PtZrTiSe6 (space group Cm, #8)
functional: r2SCAN+rVV10
computed smallest direct gap: 0.654 eV

C3H12AlN (space group R3m, #160), keeping the C3H12GaN lattice
functional: MVS
computed smallest direct gap: 6.324 eV